{"compound": "Cs₃TlIn₂Br₆", "space_group": "#12", "method": "r2SCAN+rVV10 shifted to the HSE06 gap", "n∞": 1.90, "high-frequency dielectric constant ε∞": 3.62, "index of refraction n for 589 nm light": 1.97, "long-wavelength Δn": 0.023, "birefringence at 589 nm": 0.023, "Abbe's number": 17}
{"compound": "Cs₂RbNp₃O₁₂", "space_group": "#166", "method": "r2SCAN shifted to the HSE06 gap + SOC", "n∞": 2.05, "high-frequency dielectric constant ε∞": 4.18, "index of refraction n for 589 nm light": 2.18, "long-wavelength Δn": 0.137, "birefringence at 589 nm": 0.266, "energy at which direct absorption first reaches 1 per micrometre [eV]": 2.59}